Simulation summary

Formula	Symmetry	System	Method	DOS near EF (about ±0.4 eV) [states/eV per atom]
AuNiBi2	#164	-	LDA	0.500
TiNiZnIn	#216	V_Ni^× defect, 32-atom cell	PBEsol	0.582